Computed values

[r2SCAN+rVV10] Fm-3m Rh(110) on P2/c YTaO4(001), fit 2: minimum atom–atom distance between film and substrate = 2.00 angstrom, interfacial dipole shift = -0.318 eV
[r2SCAN+rVV10] graphite/WSe₂ monolayer: work of separation without relaxation = 0.333 J/m^2, out-of-plane spacing between the 2D layer and the electrode = 3.54 angstrom, contact work function = 4.30 eV, vacuum level with the sheet relative to that without it = 0.207 eV
[r2SCAN+rVV10] monoclinic CoGe (100) on an ε-ZnO₂H₂ (001) substrate: minimum atom–atom distance between film and substrate = 1.90 angstrom, interfacial dipole shift = -0.731 eV
[r2SCAN+rVV10 with HSE06 band edges] cubic BaSnO₃ (110) with a trigonal BaZnO₂ (01-12) overlayer: band offset VBM(BaZnO₂) − VBM(BaSnO₃) = 1.00 eV, band offset CBM(BaZnO₂) − CBM(BaSnO₃) = 2.40 eV
[r2SCAN+rVV10] orthorhombic K₂Se₃ (110) on a trigonal HfSe₂ (0001) substrate: work of separation = 0.241 J/m^2, minimum atom–atom distance between film and substrate = 3.29 angstrom, interfacial dipole shift = -0.807 eV
[r2SCAN+rVV10] TiO₂ (100) [P4₂/mnm] on a cubic ScN (100) substrate: work of separation = 0.540 J/m^2, minimum atom–atom distance between film and substrate = 2.32 angstrom, interfacial dipole shift = 1.12 eV
[r²SCAN] Re₃Lu gate electrode on a-Al₂O₃ (remark: a learned potential made the glass; this method failed a lab check: effective work function on HfO₂): EWF = 3.46 eV
[r2SCAN+rVV10 with HSE06 band edges] trigonal PtSe₂ (0001) on cubic MgSe (100) (remark: this method failed a lab check: a barrier's change between two metals on one substrate): φ_Bn = 1.70 eV, φ_Bp = 0.833 eV
[r2SCAN+rVV10] hexagonal MgB₂ (10-10) on a β-Mg₂V₂O₇ (001) substrate: minimum atom–atom distance between film and substrate = 1.42 angstrom, interfacial dipole shift = 0.182 eV
[r2SCAN+rVV10] Pd (001) deposited on ζ-Fe2N-structured W₂C (111): work of separation = 4.12 J/m^2, min(W_sep, 2γ_metal) = 4.12 J/m^2, Young's contact angle = 14.9 °, vertical distance across the interface = 1.47 angstrom
[a dielectric-dependent hybrid+SOC] interface of BaSnO₃ with KNbO₃ (substrate: SrZrO₃(001)): band offset VBM(BaSnO₃) − VBM(KNbO₃) = -0.642 eV, theoretical energy gap of BaSnO₃ = 3.14 eV, theoretical energy gap of KNbO₃ = 2.67 eV
[r2SCAN+rVV10 with HSE06 band edges] P4/mmm FePt(001) on F-43m BeS(110) (remark: this method failed a lab check: a barrier's change between two metals on one substrate): φ_Bn = 1.49 eV, φ_Bp = 2.59 eV